Simulation summary

| Formula | System | Functional | Si-Si distance (bond to the leaving group) [Å] | Magnitude of the imaginary frequency [cm-1] |
|---|---|---|---|---|
| second transition structure for HO2⁻ oxidation of the Si-Si bond in water, Si(SiH3)(OH)2-SiH3 cluster model of silicon | no further explicit waters, etchant at 1 mol/L, multistep oxidation; at this point: Si-O forms, Si-Si breaks and O-O breaks | B3LYP-D4/C-PCM | 2.494 | 359 |